Formula, System, Theory, Remark, Mixing enthalpy ΔH_mix with respect to MgCl2 and MgBr2 in the same 2D structure [meV/atom]
BrCl5Mg3, atomically thin sheet, PW91, doubtful: the cell and its end members may not have kept one structure, 2.155
Br4Cl2Mg3, atomically thin sheet, HSE06 hybrid DFT, doubtful: it includes the strain energy of another functional's geometry, 2.577